Simulation summary

ZnSnGe2O7 in C2 was studied in HSE06 hybrid DFT, where its theoretical largest energy gap near the Fermi level equals 4.124 eV and its theoretical energy of the lowest unoccupied state relative to the highest occupied state equals 4.124 eV. The neutral F vacancy (V(F)) (site 2 of 5) in BaAgF5 in P-1, no. 2 (cell size N_atoms = 28) was studied in r2SCAN meta-GGA, where its M_tot per cell equals 1 Bohr magnetons and its maximum site-projected spin moment equals 0.513 Bohr magnetons.